{"compound": "KFeSe2", "space_group": "C2", "system": "neutral Fe vacancy, 32-atom cell, from the pure elements", "method": "PBEsol", "formation enthalpy [eV]": 2.2}
{"compound": "ordered Si0.5Ge0.5", "space_group": "C2/m, No. 12", "system": "neutral missing germanium atom (site 2 of 3), 36-atom simulation cell, Ge-rich chemical potentials", "method": "r2SCAN", "formation enthalpy [eV]": 3.7}
{"compound": "NbSiC2", "space_group": "P6_3mc, No. 186", "system": "neutral antisite silicon on the niobium sublattice, 32 atoms per supercell, pure elements as reference", "method": "PET-OMat-S (machine-learned potential)", "formation enthalpy [eV]": -0.1}
{"compound": "Ti4Co7Ge6", "space_group": "Im-3m", "system": "neutral Ti vacancy, 34-atom cell, from the pure elements", "method": "MACE-MPA-0 (machine-learned potential)", "formation enthalpy [eV]": 2.7}
{"compound": "ZnCu6Ge", "space_group": "P-6m2, No. 187", "system": "neutral antisite zinc on the copper sublattice (site 2 of 2), 24 atoms per supercell, pure elements as reference", "method": "PET-OMat-S (machine-learned potential)", "formation enthalpy [eV]": 0.0}
{"compound": "SrAu2O4", "space_group": "I41/a", "system": "neutral O interstitial, 28-atom cell, from the pure elements", "method": "PBE+D3(BJ)", "remark": "doubtful: it includes the strain energy of another functional's geometry", "formation enthalpy [eV]": 1.5}
{"compound": "ZnIn6GeN8", "space_group": "P3m1", "system": "neutral N vacancy (site 2 of 4), 32-atom cell, from the pure elements", "method": "SevenNet-0 (machine-learned potential)", "formation enthalpy [eV]": 1.5}
{"compound": "Ta5Si3", "space_group": "Fmmm, No. 69", "system": "neutral missing tantalum atom (4-fold site), 32-atom simulation cell, Si-rich chemical potentials", "method": "MACE-MPA-0 (machine-learned potential)", "formation enthalpy [eV]": 1.3}